Computed values

Q: What does HSE06 hybrid DFT give for interstitial H near the interface of ZrO2/SiO2 on Si(001) (0.7 Å into the amorphous SiO2 from interface 2, the first interface of SiO2 with ZrO2, bonded to 1 O at charge +1, bonded to 1 Si at charge -1, Fermi level at the VBM of Si, against H2 molecules) (remark: one site in one model; includes a wider rearrangement of the stack; its depth differs with its charge; not checked against measurements)?
A: The formation energy (charge -1) is 0.25 eV.

Task: estimate the r2SCAN meta-GGA result for an O-vacancy defect close to the Al₂O₃-on-GaAs(001) interface (GaAs termination: As) (4.0 Å into the amorphous Al2O3 from interface 1, the upper As-terminated (001) face of GaAs against Al2O3, at a site bonded to 3 Al, Fermi level at the VBM of GaAs, against O2 molecules) (remark: one site in one model; not converged with the cell's size; a lower structure may be missing; not checked against measurements).
Answer: formation energy (charge +2) 5.48 eV

Task: estimate the r2SCAN+rVV10//rev-vdW-DF2 result for CHC(O)CHCO on the (100) surface of rhodium (remark: the same calculation in rev-vdW-DF2 missed its lab check).
Answer: formation energy (against CH4(g), H2O(g) and H2(g)) 4.71 eV

Q: What does HSE06 hybrid DFT give for a near-interface V_Ga for SiO₂ on polar-face Al₀.₂₅Ga₀.₇₅N (3.9 Å into the Al0.25Ga0.75N from interface 2, the N face, (000-1), of Al0.25Ga0.75N against SiO2, at a site bonded to 4 N, Fermi level at the VBM of Al0.25Ga0.75N, against α-Ga) (remark: one site in one model; the defect moves or rebonds away from this site; not converged with the cell's size; a hybrid's energy for a metal is a doubtful reference; not checked against measurements)?
A: The formation energy (charge +3) is 3.77 eV.

Q: What does HSE06 hybrid DFT give for one extra H2O molecule (intact or dissociated into two OH groups) in amorphous In-Ga-Zn-O (In:Ga:Zn = 1:4:1) (mean over void-neighbouring sites, Fermi level at the conduction band minimum, with gaseous water as reference) (remark: a learned potential made the glass; not checked against measurements, and a related check on crystals missed; without dispersion)?
A: The formation energy (charge 0, as two hydroxyls) is -0.47 eV and the formation energy (charge 0, as a whole molecule) is -0.17 eV.

Task: estimate the rev-vdW-DF2 result for W(cyclo[CCHCHCHCHCH]) adsorbed on Si-terminated tetragonal WSi2(112) precovered with 14.5 Si per nm² (A = 1.24 nm²) (remark: this method missed its lab check on clean surfaces; the surface itself rearranges; the layer rearranges into a higher form than its reference, and a lower one may exist; the search may have missed a lower arrangement of the layer).
Answer: formation energy (against W(s), CH4(g) and H2(g)) 6.26 eV and change in adsorption energy from the clean surface (positive if weaker) 0.92 eV

Q: What does r2SCAN+rVV10//rev-vdW-DF2 give for Ru(acac)2(CO) adsorbed on Al/Ru-terminated RuAl(110) (acac: acetylacetonate) (remark: the same calculation in rev-vdW-DF2 missed its lab check; the slab's lower magnetic state isn't used)?
A: The formation energy (against Ru(s), CH4(g), H2O(g) and H2(g)) is 10.45 eV.

Task: estimate the rev-vdW-DF2 result for Ti(cyclo[CCHCHCHCH])Cp adsorbed on Si/Ti-terminated Ti5Si3(0001) (remark: this method missed its lab check; the program warned about an electronic state; an adsorbate's ring lies on the surface, and has nearly left its metal).
Answer: formation energy (against Ti(s), CH4(g) and H2(g)) 7.32 eV

Q: What does optB88-vdW//rev-vdW-DF2 give for Al(CH3)2 adsorbed on Al/Sc-terminated Al3Sc(111) precovered with 8.6 Cl per nm² (1.16 nm² cell) (remark: the same calculation in rev-vdW-DF2 missed its lab check on clean surfaces; the layer rearranges into a higher form than its reference, and a lower one may exist)?
A: The formation energy (against Al(s), CH4(g) and H2(g)) is 0.18 eV.

Q: What does r2SCAN+rVV10//rev-vdW-DF2 give for CH3CH2O adsorbed on Mo(110) precovered with 1.1 PhMe per nm² (A = 1.75 nm²) (remark: the same calculation in rev-vdW-DF2 missed its lab check on clean surfaces)?
A: The formation energy (against CH4(g), H2O(g) and H2(g)) is -0.06 eV.

Q: What does HSE06 hybrid DFT give for Hf_Ga near the a-HfO₂/a-InGa₃Zn₂O₈ interface (3.8 Å into the amorphous InGa3Zn2O8 from interface 1, at a site bonded to 5 O, Fermi level at the VBM of amorphous InGa3Zn2O8, against hcp Hf and α-Ga) (remark: one site in one model; a hybrid's energy for a metal is a doubtful reference; not checked against measurements)?
A: The formation energy (charge +1) is -7.35 eV.

Q: What does RPBE//rev-vdW-DF2 give for cyclo[CH(SiCl)CHCHCHCH] adsorbed on Si-terminated HfSi(210) (axes b < c < a) (remark: the same calculation in rev-vdW-DF2 missed its lab check)?
A: The formation energy (against HCl(g), SiH4(g), CH4(g) and H2(g)) is 5.40 eV.

Task: estimate the r2SCAN+rVV10//rev-vdW-DF2 result for HCO adsorbed on Ru(0001) with a precoverage of 5.9 C₂H₅ nm⁻² (A = 1.02 nm²) (remark: the same calculation in rev-vdW-DF2 missed its lab check on clean surfaces; the layer rearranges into a higher form than its reference, and a lower one may exist; an adsorbed state may be short-lived).
Answer: formation energy (against CH4(g), H2O(g) and H2(g)) 1.89 eV and change in adsorption energy from the clean surface (positive if weaker) 0.66 eV

Q: What does r2SCAN meta-GGA give for the oxygen interstitial (O_i) in the vicinity of the bixbyite In₂O₃(001)–amorphous Al₂O₃ interface (0.4 Å into the amorphous Al2O3 from interface 2, bonded to 2 Al + 1 In at charge +2, bonded to 4 Al at charge -2, Fermi level at the VBM of bixbyite In2O3, against O2 molecules) (remark: one site in one model; the defect moves or rebonds away from this site; not checked against measurements)?
A: The formation energy (charge 0) is 1.06 eV.

Q: What does r2SCAN+rVV10//rev-vdW-DF2 give for MoCp2 adsorbed on Si-terminated hexagonal MoSi2(10-11) (remark: the same calculation in rev-vdW-DF2 missed its lab check; the surface itself rearranges)?
A: The formation energy (against Mo(s), CH4(g) and H2(g)) is 10.69 eV.

Task: estimate the HISS result for nitrogen substituting for oxygen in amorphous gallium zinc oxide with Ga:Zn = 2:1 (site: O, original coordination: 2 Ga (1.82, 1.95 Å) + 1 Zn (1.98 Å), Fermi level: CBM, reference states: ½N₂ and ½O₂) (remark: a learned potential made the glass; not checked against measurements, and a related check on crystals missed; a single hole may be bound too weakly; one site in one model).
Answer: formation energy (charge 0) 4.39 eV

Task: estimate the HSE06 hybrid DFT result for a C vacancy near the SiO₂/4H-SiC(1-100) interface (2.1 Å into the 4H-SiC from interface 2, at a site bonded to 4 Si, Fermi level at the VBM of 4H-SiC, against graphite) (remark: one site in one model; not checked against measurements).
Answer: formation energy (charge 0) 4.64 eV, formation energy (charge -1) 7.27 eV and formation energy (charge -2) 10.17 eV

Task: estimate the r2SCAN+rVV10//rev-vdW-DF2 result for Ni(CO)₃ adsorbed on Si-terminated NiSi₂(111) precovered with 15.6 Ni per nm² (A = 1.15 nm²) (remark: the same calculation in rev-vdW-DF2 missed its lab check on clean surfaces).
Answer: formation energy (against Ni(s), CH4(g), H2O(g) and H2(g)) 3.68 eV

Task: estimate the HSE06 (relaxed in HSE06) result for fluorine interstitial (F_i) in low-density amorphous InGaZnO₄, density 5.24 g/cc (site where it relaxes to a fluoride ion in the -1 charge state, F coordinated to Zn (2.05 Å) and In (2.19 Å), Fermi level at the CBM, relative to ½F₂) (remark: a learned potential made the glass; not checked against measurements; one site in one model).
Answer: formation energy (charge -1) -3.21 eV

Q: What does optB88-vdW//rev-vdW-DF2 give for CHC(O)CCHCO on the (100) surface of iridium (remark: the same calculation in rev-vdW-DF2 missed its lab check)?
A: The formation energy (against CH4(g), H2O(g) and H2(g)) is 5.24 eV.

Q: What does r2SCAN meta-GGA give for interstitial O atom in the vicinity of the a-HfO₂/a-In₂O₃ interface (interface 1, 1.4 Å into a-In₂O₃, bonds to 2 In + 1 O (q = +2) and to 4 In (q = -2), Fermi energy at the top of the a-In₂O₃ valence band, relative to O₂ molecules) (remark: one site in one model; includes a wider rearrangement of the stack; the defect moves or rebonds away from this site; not converged with the cell's size; its depth differs with its charge; not checked against measurements)?
A: The formation energy (charge +2) is 0.01 eV.

Q: What does HISS give for fluorine substituting for oxygen in amorphous gallium zinc oxide with Ga:Zn = 5:1 (at an O site with original Ga–O bond lengths of 1.82, 1.84 and 1.95 Å, EF at the CBM, referenced to ½F₂ and ½O₂) (remark: a learned potential made the glass; not checked against measurements; one site in one model; may include the glass's own relaxation; includes a lasting rearrangement of the glass)?
A: The formation energy (charge +1) is 0.18 eV.

Q: What does r2SCAN meta-GGA give for a P vacancy near the interface between Al₂O₃ and In-terminated InP(001) (8.0 Å into the InP from interface 1, the upper cation-terminated (001) face of InP against Al2O3, at a site bonded to 4 In, Fermi level at the VBM of InP, against black P) (remark: one site in one model; not checked against measurements)?
A: The formation energy (charge +1) is 2.10 eV, the formation energy (charge 0) is 2.94 eV and the formation energy (charge -1) is 3.65 eV.

Task: estimate the HSE06 hybrid DFT result for an O vacancy near the interface of amorphous Y2O3 on amorphous SiO2 (2.7 Å into the amorphous Y2O3 from interface 1, at a site bonded to 4 Y, Fermi level at the VBM of amorphous Y2O3, against O2 molecules) (remark: one site in one model; not checked against measurements).
Answer: formation energy (charge 0) 6.29 eV and formation energy (charge -1) 10.69 eV

Q: What does HSE06 hybrid DFT give for an O vacancy in amorphous In-Al-Zn oxide (In:Al:Zn = 3:1:2) (mean over 6 sites with 3 In + 1 Zn around the O site, Fermi level at the conduction band minimum, against ½O2) (remark: a learned potential made the glass; not checked against measurements)?
A: The formation energy (charge +2) is 2.82 eV.

Q: What does r2SCAN meta-GGA give for an O vacancy near the interface of amorphous La2O3 on amorphous SiO2 (3.3 Å into the amorphous SiO2 from interface 1, at a site bonded to 2 Si, Fermi level at the VBM of amorphous La2O3, against O2 molecules) (remark: one site in one model; not checked against measurements)?
A: The formation energy (charge +2) is 6.19 eV, the formation energy (charge +1) is 6.49 eV, the formation energy (charge 0) is 6.13 eV and the formation energy (charge -1) is 9.64 eV.

Task: estimate the HISS result for Mg on Al's site near the interface of amorphous Al2O3 on amorphous InGaZnO4 (0.5 Å into the amorphous Al2O3 from interface 2, at a site bonded to 4 O, Fermi level at the VBM of amorphous InGaZnO4, against hcp Mg and fcc Al) (remark: one site in one model; a hybrid's energy for a metal is a doubtful reference; not checked against measurements).
Answer: formation energy (charge +1) 2.08 eV and formation energy (charge -1) 5.41 eV

Task: estimate the HISS result for interstitial H near the orthorhombic Hf₀.₅Zr₀.₅O₂(100)/amorphous Al₂O₃ interface (6.4 Å into the orthorhombic Hf0.5Zr0.5O2 from interface 1, bonded to 1 O at charge +1, bonded to 1 Hf + 2 Zr at charge -1, Fermi level at the VBM of orthorhombic Hf0.5Zr0.5O2, against H2 molecules) (remark: one site in one model; not checked against measurements).
Answer: formation energy (charge +1) -3.25 eV and formation energy (charge -1) 5.83 eV

Q: What does optB88-vdW//rev-vdW-DF2 give for H adsorbed as a single atom on CoAl(110) with Al/Co termination and 6.6 AlCl units per nm² preadsorbed (A = 0.91 nm²) (remark: the same calculation in rev-vdW-DF2 missed its lab check on clean surfaces)?
A: The formation energy (against H2(g)) is -0.55 eV and the change in adsorption energy from the clean surface (positive if weaker) is 0.13 eV.

Task: estimate the r2SCAN+rVV10//rev-vdW-DF2 result for the SiHI₂ adsorbate on the NiSi(111) slab with mixed Ni–Si termination and a pre-existing I adlayer of 5.2 atoms/nm² (A = 1.16 nm²) (remark: the same calculation in rev-vdW-DF2 missed its lab check on clean surfaces; the layer rearranges into a higher form than its reference, and a lower one may exist; an adsorbed state may be short-lived).
Answer: formation energy (against HI(g), SiH4(g) and H2(g)) -1.64 eV and change in adsorption energy from the clean surface (positive if weaker) 1.30 eV

Q: What does r2SCAN+rVV10//rev-vdW-DF2 give for cyclo[CCCHCHCH] adsorbed on Si-terminated PtSi(011) (axes b < a < c) precovered with 12.7 Pt per nm² (A = 1.58 nm²) (remark: the same calculation in rev-vdW-DF2 missed its lab check on clean surfaces; the surface itself rearranges; the layer rearranges into a lower form than its reference; the layer is metastable)?
A: The formation energy (against CH4(g) and H2(g)) is 7.04 eV and the change in adsorption energy from the clean surface (positive if weaker) is 0.39 eV.

Q: What does HSE06 hybrid DFT give for interstitial O near the interface of amorphous HfO2 on amorphous SiO2 (3.4 Å into the amorphous HfO2 from interface 2, bonded to 2 O at charge +2, bonded to 4 Hf at charge -2, Fermi level at the VBM of amorphous HfO2, against O2 molecules) (remark: one site in one model; includes a wider rearrangement of the stack; the defect moves or rebonds away from this site; not checked against measurements)?
A: The formation energy (charge -2) is 5.18 eV.